We ran r²SCAN+rVV10 on the etch step *HfCl + HCl(g) → *HfCl-Cl + H (on 1 O), where Cl is shared with Hf (HCl splitting its H-Cl bond; once the site has reacted with 1 HCl) on bare monoclinic HfO2(001) (1.06 nm² cell) (remark: the surface is metastable, as it has a lower form) and found that its Bader charge of the reacting Hf atom at the transition state is 2.61 e, its Bader charge of the reacting O atom at the transition state is -1.28 e, its Bader charge of the reacting Cl atom at the transition state is -0.53 e and its Bader charge of the reacting H atom at the transition state is 0.47 e.